With r²SCAN+rVV10//rev-vdW-DF2, we obtain for the SiI* → I* + Si* step on silicon-terminated NiSi2(111) (remark: not checked against measurements) a reaction energy with each species adsorbed separately of -0.44 eV.
Calculations on the reaction Mo(NtBu)2(NMe2)* + H2 → MoH(NtBu)(NHtBu)(NMe2)* on amorphous Al2O3 slab with a surface OH density of 7.2 nm⁻² after a single ligand exchange between (NtBu)2(NMe2)2Mo and O-H* giving O-Mo(NtBu)2(NMe2)* and Me2NH (2.22 nm² surface unit cell) with optB88-vdW//r²SCAN+rVV10 (remark: not checked against measurements; one patch of a glass that a learned potential made; the precursor's own reaction is doubtful; the slab has a lower form) yield a ΔE‡ (from the adsorbed state) of 1.72 eV, an apparent barrier (transition state vs. separated reactants) of 1.62 eV and a ΔEr for forming the adsorbed products from the non-interacting reactants of 0.01 eV.
Calculations on tetragonal Mo5Ge3 (I4/mcm, no. 140) (geometry optimized at the r²SCAN level) with LAK yield an average Fermi velocity of 3.56 ×10⁵ m/s.
Calculations on a surface Co atom (bonded to 9 Co, and to O of the adsorbate; 0.1 Å above the adsorbate-free surface's top heavy atom; one of 4 alike) beside intact adsorbed MoO2Cl2 on clean Co(0001) (adsorbed at an areal density of 1.19/nm²) with PBEsol ΔSCF on r²SCAN+rVV10 geometries (remark: its lab check passed, but had no case like this; partly dissociated, with a bond stretched by over 18%; at best metastable, as a reacted form is lower; about the mean of a spin-split line) yield a cobalt 2p3/2 core-electron binding energy shift (ΔCEBE) from the same level in the substrate of -0.18 eV.
With RPBE//rev-vdW-DF2, we obtain for cleavage of SiF3N(CH3)2* into N(CH3)2* and SiF3* on IrSi(011) terminated by Si (axis convention b < a < c) (remark: not checked against measurements) a reaction energy with each species adsorbed separately of -0.88 eV.
With HSE06 on r²SCAN+rVV10 geometries, we obtain for polar orthorhombic (Pca21) Hf0.5Zr0.5O2 with N on 3.12% of the anion sites and compensating vacancies on 1.56% of the O sites (stress-free, one Hf16Zr16O61N2 SQS, homogeneous ferroelectric reversal along the tetragonal-mediated path) a calculated E_gap (at the transition state) of 4.8 eV.
With r²SCAN, we obtain for Al on Y's site next to interstitial H in cubic Y2O3 (Ia-3) (charge +1, C1 symmetry, local vibrational mode: the highest of 6, mainly a stretch of O-H) (remark: the structure may be metastable in r2SCAN) a proportion of the vibrational mode's kinetic energy localised on the hydrogen of the defect of 0.94, a modal KE fraction (O neighbour, 0.98 Å from defect H) of 0.06 and a tilt of the defect H atom's oscillation direction away from ⟨110⟩ of 5 degrees.
With r²SCAN+rVV10, we obtain for yttrium-doped ZrO2, antipolar orthorhombic phase (Pbca), 6.25% of cation sites doped, 1.56% of oxygen sites vacant as compensation (polar-phase (111) in-plane lattice, ε∥ = -3%, this phase in its lowest-energy epitaxial orientation, single quasirandom Zr30Y2O63 supercell) (remark: not checked against measurements) a relative energy with respect to the ferroelectric Pca2_1 film of -10.1 meV per formula unit.
With TASK, we obtain for a Si dangling bond (three Si back bonds) near the interface of ZrO2/SiO2/Si(001) (interface 4 (lower Si(001) face in contact with SiO2), 0.7 Å into the Si) (remark: one site in one model; shallow levels aren't counted) a preferred charge state for a Fermi level at the Si valence-band edge of 0.00 e and a most stable charge state for a Fermi level at the Si conduction-band edge of -1 e.
With RPBE-D3//r²SCAN+rVV10, we obtain for H2O adsorbed on the amorphous SiO2 surface carrying 4.1 OH per square nanometre (molecular adsorption, coverage 0.69 nm⁻²) (remark: the same calculation in r2SCAN+rVV10 missed its lab check; one small patch, and a learned potential made the glass; the surface is metastable, as it has a lower form) an E_ads (negative for stable adsorption) of -0.68 eV.
With HSE06, we obtain for a vacant La site in rhombohedral perovskite lanthanum aluminate (lowest-energy configuration for each charge state) (remark: rough, as the host's stress is far from linear; the supercell may bias an open shell's anisotropy; not checked against measurements) a (-2/-3) charge transition level above the VBM at -1.5% hydrostatic volume change of 0.791 eV, a (-2/-3) charge transition level above the VBM at +1.5% hydrostatic volume change of 0.790 eV, an ε(-2/-3) − E_VBM at +2% biaxial (001) strain of 0.722 eV and a thermodynamic transition level (-2/-3) relative to the valence band maximum, uniaxial stress along [100] giving -1% strain, energetically preferred orientation of 0.725 eV.
Calculations on H interstitial in 1:3:2 (In:Ga:Zn) amorphous In-Ga-Zn oxide (EF at CBM, ½H2 as reference state, 168-atom structure no. 2) with r²SCAN (remark: a learned potential made the glass; not checked against measurements) yield a lowest defect formation energy over all sites, charge state +1 of -0.91 eV and a lowest formation energy over sites at charge -1, considering only hydride configurations at -1 of 0.67 eV.
With LAK on r²SCAN geometries, we obtain for an H atom (neighbours Ga at 1.70 Å (which has 3 O), Ga at 1.70 Å (3 O); nearest O at 2.69 and 2.73 Å) at an O vacancy holding one H (charge +1; as H on metal; the missing O was bonded to 1 In and 2 Ga; nearest metals Ga at 1.7 Å, Ga at 1.9 Å, In at 2.2 Å, Ga at 3.4 Å and In at 3.4 Å) in amorphous In-Ga-Zn oxide (In:Ga:Zn = 1:4:1) (remark: such values missed their lab check, which had only other elements; a learned potential made the glass) a ²H QCC (C_Q) of 0.079 MHz and a quadrupolar asymmetry of 0.19.
Calculations on Si–N bond cleavage by aqueous HF2⁻ in the silicon nitride cluster model SiF3-NH2 (3 extra explicit H2O, [etchant] = 1 M, associative pathway) with LC-ωPBE-D3(BJ)/SMD//B3LYP-D4 (remark: this method missed its lab check) yield a Gibbs free energy of association of the separated reactants into the reactant complex at 25 °C of 33.7 kJ mol⁻¹, a relative free energy ΔG of the adduct IM1 at 25 °C (separated reactants taken as zero) of -16.8 kJ mol⁻¹, a free energy of the second transition state (2 hydrogen transfers) with respect to the isolated reactants at 25 °C of -9.6 kJ mol⁻¹, a Gibbs free energy change from the separated reactants to the second intermediate, an adduct, at 25 °C of -43.5 kJ mol⁻¹, a G(TS3, Si-O forming) − G(separated reactants) at 25 °C of -31.1 kJ mol⁻¹ and a free energy of adduct intermediate IM3 with respect to the isolated reactants at 25 °C of -78.0 kJ mol⁻¹.
Calculations on nitrogen substituting for oxygen in amorphous gallium zinc oxide with Ga:Zn = 2:1 (O site, originally CN = 3 with r(O–Ga) = 1.84, 1.86, 1.89 Å) with HSE06 (remark: a learned potential made the glass; not checked against measurements, and a related check on crystals missed; a single hole may be bound too weakly; one site in one model) yield an effective electron–electron correlation energy U of 0.37 eV.
With r²SCAN on r²SCAN+rVV10 geometries, we obtain for the adsorbed product of the step N-H* + Hf(NMe2)4 → N-Hf(NMe2)3* + HNMe2 on (10-10) surface of β-Si3N4 with NH2 and NH coverages of 4.5 and 4.5 nm⁻² (adsorbed at an areal density of 0.76/nm²) (remark: the product may have lower forms) a change in the vacuum energy level from the adsorbate-free to the adsorbate-covered surface of 0.27 eV.
With r²SCAN, we obtain for a Ga atom (bonded to 4 O; 3.76 Å from the defect) at an O vacancy holding one H (charge -1; as H on metal; the missing O was bonded to 3 Ga; nearest metals In at 1.6 Å, Zn at 1.7 Å, In at 2.6 Å, Ga at 2.7 Å and Zn at 3.9 Å) in a-In–Ga–Zn–O with cation ratio In:Ga:Zn = 1:2:1 (remark: not checked against measurements; a learned potential made the glass; metals trap two of the electrons, and in HSE06 such forms are almost never as stable as charge +1; without the cell's charged background, about 0.2 eV higher per unit of positive charge; with the core hole its sign may differ) a Ga 1s XPS binding energy shift (initial-state approximation) referenced to the mean of all Ga sites in the defect-free film of 0.20 eV and an initial-state contribution to the Ga 1s binding energy shift, referenced to the same atom with no defect present of -0.04 eV.
With rev-vdW-DF2, we obtain for the surface reaction Rh(CH3NC(CH3)NCH2)(CO)2(ads) → Rh(CO)2(ads) + CH3NC(CH3)NCH2(ads) on RhAl(110) with mixed Al/Rh termination (remark: this method puts whole depositions too far uphill) a reaction energy with each species adsorbed separately of -0.69 eV.
Calculations on gaseous Cu(SiH3)2Cp with ωB97X-D3(BJ) yield a μ_tot of 0.07 D.
Calculations on the reaction AlI2* + NiCl2* → AlClI2* + NiCl* on the Al/Ni-terminated NiAl(110) surface with optB88-vdW//rev-vdW-DF2 (remark: this method puts whole depositions too far uphill; a pose with a barely broken bond is lower) yield a reaction energy with each species adsorbed separately of -0.16 eV.
Calculations on a C atom (bonded to 3 H and C; one of 3 alike) of intact adsorbed tBuCOOH on Ru(0001), with a quarter layer of O in hcp hollows (2×2) (coverage 0.99 per nm²) with PBEsol ΔSCF on r²SCAN+rVV10 geometries (remark: not checked against measurements; the hole is probably overscreened in this small cell; a charge-transfer final state, so the main line may lie higher) yield a core-level C 1s binding-energy shift (relative to C bonded to 3 H and C in gaseous tBuCOOH, after adding the adsorbate-free surface's work function) of 0.22 eV.
Calculations on the aqueous cleavage of the Hf-O bond of Hf(OH)3-OTi(OH)3 (a cluster model of doped or mixed HfO2) by HCl (3 extra explicit H2O, [preassociated etchant] = 1 M, via initial coordination of the entering group to the metal) with ωB97M-V/SMD//B3LYP-D4 (remark: this method missed its lab check; includes the metal's uptake of water; the metal may hold too few waters; forms with a further bridge, which can be much lower, were left out) yield an electronic energy ΔE of the prereaction complex referenced to the free reactants of -157.7 kJ mol⁻¹, an electronic energy of the first transition state (Hf-Cl bond formation) relative to the separated reactants of -126.7 kJ mol⁻¹, an electronic energy ΔE of intermediate 1 (bond unbroken, new ligand other than H₂O on the metal centre) with respect to the free reactants of -162.7 kJ mol⁻¹, a TS2 electronic energy (H transfer, vs. free reactants) of -107.0 kJ mol⁻¹, a ΔEel of INT2 vs. separated reactants (scissile bond intact, new non-aqua ligand on the metal) of -139.1 kJ mol⁻¹ and a third-step (Hf–O bond scission) transition-state electronic energy relative to the reactants at infinite separation of -82.6 kJ mol⁻¹.
With RPBE//r²SCAN+rVV10, we obtain for the reaction PhSH → SH* + C6H5* (PhSH = benzenethiol) on bare TiN(100) (1.16 nm² cell) (remark: r2SCAN+rVV10 missed its lab check on barriers) a ΔE‡ (from the adsorbed state) of 0.91 eV and an apparent barrier (transition state vs. separated reactants) of 1.22 eV.
Calculations on C on O's site next to Si on Zr's site in monoclinic ZrO2 (P21/c) (charge +4, at a 3-fold site of O, C1 symmetry, local vibrational mode: the highest of 3, mainly a stretch of O-C) with RPBE at r²SCAN's lattice (remark: its lab check passed, but had no case like this) yield a vibrational frequency in the harmonic approximation of 1499 cm-1.